Simulation summary

At the HSE06 level, Ba$_2$SrMoO$_6$ (P2$_1$/c) shows a theoretical least direct gap of 3.69 eV and a theoretical band gap with spin-orbit coupling of 3.60 eV.

At the HSE06 level, Ag3InF7 (C2/c) shows a theoretical least direct gap of 1.70 eV and a theoretical band gap with spin-orbit coupling of 1.63 eV.